Calculated properties

* cadmium telluride, film with its surfaces parallel to the (110) planes, approximately 14 Å thick, with S on the outermost Te sites: optB88-vdW electron affinity 4.49 eV
* silver gallium oxide (P3m1), (11-20) surface, 4.8 Å thick film: PBE (remark: doubtful: the cells may differ in a second way, such as a distortion that only some of them made, so their differences needn't come from the stated change) electron affinity 5.09 eV
* SnC (P63mc), (10-10) surface, 12.3 Å film, hydrogen-capped: PBEsol electron affinity 2.91 eV
* CdZn2Te3 (I-4m2), (100) surface, 4.4 Å film: PBEsol electron affinity 3.25 eV